We ran PET-OMat-S (machine-learned potential) on the (010) surface plane of IrPtGeSi (P21/m, #11) (slab thickness = 7.2 Å) and found that its γ_surf is 1.5 J m-2.
When the (110) surface plane of ordered Zr0.5Ti0.5GeSi (F222, #22) (slab thickness = 6.6 Å) is calculated with PET-OMat-S (machine-learned potential), the γ_surf is 1.4 J m-2.
We ran LDA on the (100) surface plane of orthorhombic TaNi3 (slab thickness = 8.5 Å) (remark: doubtful: it includes the strain energy of another functional's geometry) and found that its γ_surf is 2.7 J m-2.
We ran PBEsol on the (11-20) surface plane of ordered AlP0.5As0.5 (P3m1, #156) (slab thickness = 7.9 Å) (remark: doubtful: it includes the strain energy of another functional's geometry) and found that its γ_surf is 0.8 J m-2.